Compound & Symmetry & System & Functional & Adsorption energy of CO by HSE06+D4 [eV] \\
\hline
zinc-blende Ge$_{0.5}$Si$_{0.5}$ & - & (110) face, slab: large & the study of adsorption in HSE06+D4 (starting from r2SCAN's structures) & -0.98 \\
BeZnTe$_{2}$ & R3m, rhombohedral & (11$\bar{2}$0) face, slab: large & the study of adsorption in HSE06+D4 (starting from r2SCAN's structures) & -0.89 \\